Computed values

With DFT (r2SCAN), we obtain for an O atom (bonded to 2 In and 2 Zn; 2.88 Å from the defect) at interstitial H (charge -1; as H on metal; nearest metals Ga at 1.6 Å, Zn at 1.7 Å, Ga at 3.1 Å, Ga at 3.1 Å and Ga at 3.1 Å) in amorphous InGaZnO4 of low density (5.53 g/cm³) (remark: such values missed their lab check; a learned potential made the glass; usually not the lowest form at this charge) a ¹⁷O NMR quadrupolar coupling parameter C_Q of 2.09 MHz and an asymmetry parameter η of the electric field gradient tensor of 0.77.
With DFT (r2SCAN), we obtain for an O atom (bonded to 2 Ga and 2 Zn; to 2 Ga and 1 Zn without the defect; 3.69 Å from the defect) at interstitial H (charge -1; as a hydroxyl; nearest metals Zn at 2.4 Å, Zn at 2.5 Å, Zn at 2.6 Å, Ga at 2.6 Å and Zn at 3.0 Å) in amorphous In-Ga-Zn oxide (In:Ga:Zn = 1:3:6) (remark: such values missed their lab check; a learned potential made the glass; metals trap two of the electrons, and in HSE06 such forms are almost never as stable as charge +1; includes a lasting rearrangement of the glass) a ¹⁷O NMR quadrupolar coupling parameter C_Q of 5.11 MHz and an asymmetry parameter η of the electric field gradient tensor of 0.47.
Calculations on an O atom (bonded to 2 In and 1 Zn; 3.17 Å from the defect) at interstitial H (charge +1; as a hydroxyl; nearest metals Zn at 2.4 Å, In at 2.4 Å, In at 2.7 Å, In at 2.8 Å and In at 3.0 Å) in a-InGaZnO (In:Ga:Zn = 4:2:3) with LAK on r²SCAN geometries (remark: such values missed their lab check; a learned potential made the glass) yield a ¹⁷O NMR quadrupolar coupling parameter C_Q of -5.05 MHz.
With HSE06 on r²SCAN geometries, we obtain for an O atom (bonded to 1 In, 1 Ga and 1 Zn at 1.80 to 2.12 Å) in a-InGaZnO (In:Ga:Zn = 1:4:1) (defect-free, quenched sample 1) (remark: such values missed their lab check; a learned potential made the glass) a ¹⁷O NMR quadrupolar coupling parameter C_Q of 4.09 MHz.
Calculations on an O atom (bonded to 3 In; 3.08 Å from the defect) at an O vacancy holding one H (charge +1; as H on metal; the missing O was bonded to 1 In and 2 Ga; nearest metals Ga at 2.1 Å, Ga at 2.5 Å, In at 3.1 Å, Ga at 3.2 Å and Ga at 3.6 Å) in amorphous InGaO_x (In/Ga = 2/1) with LAK on r²SCAN geometries (remark: such values missed their lab check; a learned potential made the glass) yield a ¹⁷O NMR quadrupolar coupling parameter C_Q of -2.12 MHz.
With LAK on r²SCAN geometries, we obtain for an O atom (bonded to 2 In and 2 Zn; 3.98 Å from the defect) at interstitial H (charge +1; as a hydroxyl; nearest metals In at 2.6 Å, In at 2.7 Å, In at 2.9 Å, In at 3.0 Å and In at 3.2 Å) in amorphous InZnO_x (In/Zn = 5/1) (remark: such values missed their lab check; a learned potential made the glass) a ¹⁷O NMR quadrupolar coupling parameter C_Q of 2.29 MHz.
Calculations on an O atom (bonded to 2 In and 1 Zn; 3.36 Å from the defect) at interstitial H (charge -1; as a hydroxyl; nearest metals Ga at 2.3 Å, Zn at 2.4 Å, Zn at 2.5 Å, Ga at 2.6 Å and In at 2.8 Å) in a-InGaZnO (In:Ga:Zn = 1:1:2) with HSE06 on r²SCAN geometries (remark: such values missed their lab check; a learned potential made the glass; metals trap two of the electrons, and in HSE06 such forms are almost never as stable as charge +1; includes a lasting rearrangement of the glass) yield a ¹⁷O NMR quadrupolar coupling parameter C_Q of 4.27 MHz.
With DFT (r2SCAN), we obtain for an O atom (bonded to 3 Ga and 1 Zn; to 2 Ga and 1 Zn without the defect; 2.98 Å from the defect) at interstitial H (charge -1; as a hydroxyl; nearest metals Ga at 2.3 Å, Zn at 2.4 Å, Ga at 2.5 Å, Ga at 2.6 Å and Ga at 2.7 Å) in amorphous GaZnO_x (Ga/Zn = 5/1) (remark: such values missed their lab check; a learned potential made the glass; metals trap two of the electrons, and in HSE06 such forms are almost never as stable as charge +1; includes a lasting rearrangement of the glass; the sign means little, as η is near 1) a ¹⁷O NMR quadrupolar coupling parameter C_Q of -1.49 MHz and an asymmetry parameter η of the electric field gradient tensor of 0.95.
Calculations on an O atom (bonded to 4 Zn; 3.20 Å from the defect) at interstitial H (charge +1; as a hydroxyl; nearest metals Zn at 2.3 Å, In at 2.7 Å, Zn at 2.7 Å, Zn at 2.8 Å and In at 2.8 Å) in amorphous InZnO_x (In/Zn = 1/3) with DFT (r2SCAN) (remark: such values missed their lab check; a learned potential made the glass) yield a ¹⁷O NMR quadrupolar coupling parameter C_Q of 1.69 MHz and an asymmetry parameter η of the electric field gradient tensor of 0.63.
With LAK on r²SCAN geometries, we obtain for an O atom (bonded to 3 Ga; 2.31 Å from the defect) at interstitial H (charge -1; as a hydroxyl; nearest metals Ga at 2.4 Å, Ga at 2.7 Å, In at 2.7 Å, Ga at 2.9 Å and Ga at 3.6 Å) in amorphous In-Ga oxide (In:Ga = 1:5) (remark: such values missed their lab check; a learned potential made the glass; metals trap two of the electrons, and in HSE06 such forms are almost never as stable as charge +1; includes a lasting rearrangement of the glass) a ¹⁷O NMR quadrupolar coupling parameter C_Q of -4.36 MHz.
With HSE06 on r²SCAN geometries, we obtain for an O atom (bonded to 1 In, 2 Ga and 1 Zn at 1.88 to 2.35 Å) in amorphous In-Ga-Zn oxide (In:Ga:Zn = 3:1:2) (defect-free, quenched sample 4) (remark: such values missed their lab check; a learned potential made the glass) a ¹⁷O NMR quadrupolar coupling parameter C_Q of 2.58 MHz.
With DFT (r2SCAN), we obtain for an O atom (bonded to 2 In and 2 Zn; 3.21 Å from the defect) at interstitial H (charge -1; as a hydroxyl; nearest metals Zn at 2.5 Å, Zn at 2.6 Å, Zn at 2.7 Å, In at 2.8 Å and Zn at 3.0 Å) in amorphous InZnO_x (In/Zn = 1/1) (remark: such values missed their lab check; a learned potential made the glass; it may ionize in a larger cell; metals trap two of the electrons, and in HSE06 such forms are almost never as stable as charge +1; includes a lasting rearrangement of the glass) a ¹⁷O NMR quadrupolar coupling parameter C_Q of 3.70 MHz and an asymmetry parameter η of the electric field gradient tensor of 0.48.
Calculations on an O atom (neighbours In at 2.12 Å (which has 4 O), In at 2.19 Å (5 O), In at 2.26 Å (4 O), In at 2.46 Å (5 O); 2.33 Å from the defect) at an O vacancy (charge 0; the missing O was bonded to 4 In; nearest metals In at 1.5 Å, In at 2.1 Å, In at 2.2 Å, In at 2.6 Å and Zn at 3.7 Å) in a-InGaZnO (In:Ga:Zn = 5:1:6) with HSE06 on r²SCAN geometries (remark: such values missed their lab check; a learned potential made the glass) yield a ¹⁷O NMR quadrupolar coupling parameter C_Q of 3.33 MHz and an asymmetry parameter η of the electric field gradient tensor of 0.22.
Calculations on an O atom (bonded to 1 In, 1 Ga and 1 Zn at 1.82 to 2.14 Å) in a-InGaZnO (In:Ga:Zn = 1:1:4) (defect-free, quenched sample 1) with DFT (r2SCAN) (remark: such values missed their lab check; a learned potential made the glass) yield a ¹⁷O NMR quadrupolar coupling parameter C_Q of -3.45 MHz and an asymmetry parameter η of the electric field gradient tensor of 0.60.
Calculations on an O atom (bonded to 1 In and 2 Ga at 1.87 to 2.02 Å) in amorphous InGaO_x (In/Ga = 1/1) (defect-free, quenched sample 3) with r²SCAN with semicore states (remark: such values missed their lab check; a learned potential made the glass) yield a ¹⁷O NMR quadrupolar coupling parameter C_Q of 5.10 MHz.
Calculations on an O atom (bonded to 3 In and 1 Zn; 2.73 Å from the defect) at an O vacancy holding one H (charge +1; as H on metal; the missing O was bonded to 4 In; nearest metals In at 2.0 Å, In at 2.3 Å, In at 2.5 Å, In at 2.7 Å and In at 3.6 Å) in a-InGaZnO (In:Ga:Zn = 2:1:1) with HSE06 on r²SCAN geometries (remark: such values missed their lab check; a learned potential made the glass) yield a ¹⁷O NMR quadrupolar coupling parameter C_Q of 2.98 MHz.
With DFT (r2SCAN), we obtain for an O atom (bonded to 1 In and 3 Zn at 1.96 to 2.18 Å) in a-InGaZnO (In:Ga:Zn = 2:1:3) (defect-free, quenched sample 2) (remark: such values missed their lab check; a learned potential made the glass) a ¹⁷O NMR quadrupolar coupling parameter C_Q of -3.13 MHz and an asymmetry parameter η of the electric field gradient tensor of 0.79.
With HSE06 on r²SCAN geometries, we obtain for an O atom (bonded to 4 In at 2.13 to 2.19 Å) in a-InGaZnO (In:Ga:Zn = 3:1:1) (defect-free, quenched sample 1) (remark: such values missed their lab check; a learned potential made the glass) a ¹⁷O NMR quadrupolar coupling parameter C_Q of 2.43 MHz.
With LAK on r²SCAN geometries, we obtain for an O atom (bonded to 1 In and 3 Zn; 3.30 Å from the defect) at an O vacancy (charge +2; the missing O was bonded to 1 In, 1 Ga and 1 Zn; nearest metals Zn at 2.4 Å, In at 2.9 Å, Ga at 3.2 Å, Ga at 3.3 Å and Ga at 3.4 Å) in amorphous In-Ga-Zn oxide (In:Ga:Zn = 1:3:2) (remark: such values missed their lab check; a learned potential made the glass) a ¹⁷O NMR quadrupolar coupling parameter C_Q of -1.93 MHz.
With r²SCAN with semicore states, we obtain for an O atom (bonded to 3 Ga at 1.87 to 1.99 Å) in amorphous Ga2O3 (defect-free, quenched sample 1) (remark: such values missed their lab check; a learned potential made the glass; the sign means little, as η is near 1) a ¹⁷O NMR quadrupolar coupling parameter C_Q of -3.09 MHz.
With DFT (r2SCAN), we obtain for an O atom (bonded to 1 In and 3 Ga at 1.91 to 2.36 Å) in amorphous InGaO_x (In/Ga = 1/2) (defect-free, quenched sample 1) (remark: such values missed their lab check; a learned potential made the glass) a ¹⁷O NMR quadrupolar coupling parameter C_Q of 4.83 MHz and an asymmetry parameter η of the electric field gradient tensor of 0.30.
With LAK on r²SCAN geometries, we obtain for an O atom (bonded to 2 In, 1 Ga and 1 Zn at 1.95 to 2.33 Å) in a-InGaZnO (In:Ga:Zn = 10:1:1) (defect-free, quenched sample 2) (remark: such values missed their lab check; a learned potential made the glass) a ¹⁷O NMR quadrupolar coupling parameter C_Q of 2.60 MHz.
Calculations on an O atom (bonded to 1 In and 2 Ga; 3.88 Å from the defect) at an O vacancy holding one H (charge +1; as H on metal; the missing O was bonded to 1 In and 2 Ga; nearest metals Ga at 1.8 Å, In at 2.2 Å, Ga at 2.9 Å, Ga at 3.4 Å and Ga at 3.6 Å) in a-InGaZnO (In:Ga:Zn = 2:3:1) with HSE06 on r²SCAN geometries (remark: such values missed their lab check; a learned potential made the glass; includes a lasting rearrangement of the glass) yield a ¹⁷O NMR quadrupolar coupling parameter C_Q of 5.07 MHz.
With HSE06 on r²SCAN geometries, we obtain for an O atom (bonded to 4 In; 3.25 Å from the defect) at an O vacancy holding one H (charge -1; as H on metal; the missing O was bonded to 2 In, 1 Ga and 1 Zn; nearest metals Ga at 2.1 Å, In at 2.1 Å, Zn at 2.4 Å, In at 2.5 Å and In at 3.6 Å) in a-InGaZnO (In:Ga:Zn = 3:2:1) (remark: such values missed their lab check; a learned potential made the glass; metals trap two of the electrons, and in HSE06 such forms are almost never as stable as charge +1; includes a lasting rearrangement of the glass) a ¹⁷O NMR quadrupolar coupling parameter C_Q of 2.44 MHz.